{"compound": "transition state of the gas-phase ligand exchange MoH2Cp2 + AlCl3 → MoHCp2Cl + AlHCl2", "system": "singlet path", "method": "ωB97X-D3(BJ)", "distance between the Mo and H atoms of the bond being broken [angstrom]": 2.47, "order of the breaking molybdenum-hydrogen bond from Mayer analysis": 0.20, "distance between the Al and Cl atoms of the bond being broken [angstrom]": 2.18, "order of the breaking aluminum-chlorine bond from Mayer analysis": 0.85, "incipient Mo–Cl bond distance [angstrom]": 3.04, "Mo–Cl Mayer bond order (forming bond)": 0.31}
{"compound": "gas-phase dissociation V(O)Me → VMe + O", "method": "CCSD(T)//ωB97X-D3(BJ)", "remark": "not checked against measurements; some of this molecule's thresholds have a large triples correction", "bond strength (BDE, 0 K) [eV]": 6.73}
{"compound": "bare NiSi(010), in the setting Pnma, whose b is the shortest axis", "system": "surface Ni atom (bonded to 4 Si, and to Br of the adsorbate; 0.2 Å above the adsorbate-free surface's top heavy atom) beside intact adsorbed SiBr4, coverage 0.89 per nm²", "method": "PBEsol ΔSCF on r2SCAN+rVV10 geometries", "remark": "its lab check passed, but had no case like this; the thin slab distorts; the surface is metastable, as it has a lower form; at best metastable, as a reacted form is lower", "Ni 2p3/2 binding energy shift relative to the substrate peak [eV]": -0.79}
{"compound": "bare (110) face of tungsten", "system": "reaction Hf(OtBu)4 → C16H35HfO4* + H* (by C-H scission; Hf(OtBu)4 = tetrakis(tert-butoxo)hafnium) at a full inhibitor layer of (dimethylamino)trimethylsilane (bound by SiMe3(NMe2) → SiC5H14N* + ½ H2; 2.0 per nm²), less one molecule per cell,, 1.48 nm² cell, gas at 10 Pa", "method": "transition-state theory on rev-vdW-DF2//r2SCAN+rVV10", "remark": "not checked against measurements; with estimated vibrations", "Arrhenius Ea of the reaction from the adsorbed state at 250 °C [eV]": 0.43, "decadic logarithm of the rate coefficient in s⁻¹ for reaction out of the adsorbed state at 250 °C": 5.6, "base-10 logarithm of the reverse rate coefficient in s⁻¹ at 250 °C": 4.2, "log10 of the reactive uptake coefficient at 250 °C": -5.4}
{"compound": "isolated neutral Cd–Os atom pair", "system": "lowest electronic state found, relative to the separate atoms", "method": "scalar-relativistic r2SCAN", "remark": "not checked against measurements", "interaction energy at a separation of 0.4 Å [eV]": 8098.1, "interaction energy at a separation of 0.45 Å [eV]": 5601.0, "interaction energy at a separation of 0.5 Å [eV]": 3988.2, "interaction energy at a separation of 0.6 Å [eV]": 2176.2, "interaction energy at a separation of 0.7 Å [eV]": 1247.4, "interaction energy at a separation of 0.8 Å [eV]": 729.4}
{"compound": "polar o-phase (Pca21) ZrO2 (001) film with 6 layers of metal ions and vacuum on both sides", "system": "polar axis c, with 1 H2O taken up on each face per 27 Å² cell, faces named by its polarization as cut", "method": "r2SCAN on r2SCAN+rVV10 geometries", "remark": "not checked against measurements", "bulk energy difference ΔE, parent phase minus monoclinic (P21/c) phase [meV per cation]": 50.0}
{"compound": "anatase TiO2", "space_group": "I41/amd", "system": "Cu on Ti's site, charge +2, spin 5/2, about Cs symmetry, nucleus: Cu with 6 O at 1.93 to 2.01 Å, part of the defect and with the most spin", "method": "r2SCAN on HSE06 geometries", "remark": "not checked against measurements; a lower, rearranged state exists", "⁶³Cu quadrupole coupling constant CQ [MHz]": -6.80}
{"compound": "diamond cubic silicon", "system": "Fe-H pair (Fe_i–H_i), charge +1, Cs symmetry, local vibrational mode: the highest of 2, mainly a stretch of Si-H", "method": "r2SCAN", "fraction of the mode's kinetic energy localized on the defect's H atom": 0.98, "fraction of the mode's kinetic energy on a Si atom 1.64 Å from the defect's H atom": 0.02, "angle of the mode eigenvector to a ⟨111⟩ axis at the defect's hydrogen atom [deg]": 15}